First-principles data

## Ti2TaVN6 (space group C2/m)
r2SCAN results
magnetic moment: 0.0 μB/atom